PBEsol on HSE06 geometries run on diamond cubic elemental silicon, Fᵢ-Pt_Si, charge 0, spin 1/2, about Cs symmetry, nucleus: Si with 4 Si at 2.33 to 2.36 Å, 3.86 Å from the atom with the most spin, mean of 2 alike (remark: not a gapped ground state in this method; sensitive to the k-mesh) finished: atomic spin population (Voronoi partitioning) = 0.018 electrons